Computed values

According to HSE06+D3, triclinic nitrogen dioxide (space group P-1, #2) (at 4.5 GPa) has a theoretical smallest direct gap of 3.922 eV, a shear modulus (Hill average) of 11.12 GPa, a Young's modulus (Hill average) of 30.14 GPa and a Poisson's ratio (Hill average) of 0.355.
According to r²SCAN0, monoclinic CaPbCu4O6 (space group P21/m, #11) (remark: doubtful: the k-points may have missed a band edge, or a crossing of bands) has a theoretical smallest direct gap of 0.780 eV.
At the hybrid DFT (HSE06) level, rhombohedral Zn6S3Se2Te (space group R3m, #160) (+4.5% shear strain between [0001] and [1-100]) shows a theoretical smallest direct gap of 1.243 eV, an energy relative to the unstrained cell of 3.620 meV/atom and a shear stress of 1.142 GPa.
At the HSE06@PBE level, monoclinic In2AlN3 (space group Cm, #8) shows a theoretical smallest direct gap of 1.581 eV.
According to hybrid DFT (HSE06), orthorhombic Pb6S2SeTe3 (space group Pmmm, #47) (+1.5% biaxial strain in the (001) plane, other dimensions held) has a theoretical smallest direct gap of 0.512 eV, an energy relative to the unstrained cell of 4.685 meV/atom and a mean in-plane stress, positive in tension of 1.546 GPa.
At the hybrid DFT (HSE06) level, monoclinic Sn2PN3 (space group P21, #4) shows a theoretical smallest direct gap of 1.094 eV.
At the hybrid DFT (HSE06) level, monoclinic mercury(II) cyanamide (space group P21/c, #14) (-1.5% biaxial strain in the (001) plane) shows a theoretical smallest direct gap of 3.309 eV and a median energy of the optical transitions of 7.693 eV.
At the optB88-vdW level, orthorhombic GeClF3 (space group Cmc21, #36) (at 3 GPa) shows a theoretical smallest direct gap of 4.014 eV.
According to hybrid DFT (HSE06), Ag2ZnSiSSe3 (space group Cm) (-2.4% biaxial strain in the (001) plane) has a theoretical smallest direct gap of 2.005 eV.
At the hybrid DFT (HSE06) level, tetragonal CaGe2S3 (space group I4/mmm, #139) (on the lattice of CaSn2S3) shows a theoretical smallest direct gap of 1.389 eV and a hole mass (harmonic mean over directions) of 0.211 m_e.
According to HLE17, cubic Cs2NaCoC6N6 (space group Fm-3m, #225) (+3.6% biaxial strain in the (001) plane, other dimensions held) has a theoretical smallest direct gap of 4.378 eV.
According to GW (G0W0 from PBEsol), C8H2Cl4O4 (space group C2/m) (at 1.5 GPa) has a theoretical smallest direct gap of 5.622 eV.
At the evGW@r²SCAN level, orthorhombic Li9BiSb2 (space group Immm, #71) (+0.75% biaxial strain in the (001) plane) shows a theoretical smallest direct gap of 1.410 eV.
At the r²SCAN+D3(BJ) level, W2S3Se (space group R3m) (-2.4% biaxial strain in the (0001) plane) shows a theoretical smallest direct gap of 2.185 eV.
According to DFT (r2SCAN), BAlN2 (space group Pca21) (+3% biaxial strain in the (001) plane) has a theoretical smallest direct gap of 4.745 eV.
According to WC, Mg2STe (space group Pmc21) has a theoretical smallest direct gap of 2.121 eV.
At the TASK level, SiH3Cl (space group Cmc21) shows a theoretical smallest direct gap of 7.905 eV.
According to r²SCANh, rhombohedral SrCaO2 (space group R-3m, #166) (-1% biaxial strain in the (0001) plane) has a theoretical smallest direct gap of 4.953 eV.
At the hybrid DFT (HSE06) level, HgCdSe2 (space group P3m1) shows a theoretical smallest direct gap of 0.473 eV.
According to DFT (LDA), hexagonal strontium nickelate (space group P63/mmc, #194) (-1.5% uniaxial strain along [1-100]) has a theoretical smallest direct gap of 1.261 eV.
According to DD-r²SCANH, cubic Cd3ZnSe4 (space group P-43m, #215) has a theoretical smallest direct gap of 1.853 eV.
According to DFT (r2SCAN), Cd3ZnSe2Te2 (space group R3m) has a theoretical smallest direct gap of 0.686 eV.
According to hybrid DFT (HSE06), Al6BAs7 (space group R3m) has a theoretical smallest direct gap of 1.087 eV.
According to HISS, trigonal KIrS2 (space group P-3m1, #164) has a theoretical smallest direct gap of 3.199 eV, a hole mass (harmonic mean over directions) of 0.949 m_e, a shear modulus (Hill average) of 47.07 GPa, a Young's modulus (Hill average) of 118.8 GPa, an elastic constant C11 of 184.8 GPa and an elastic constant C12 of 60.55 GPa.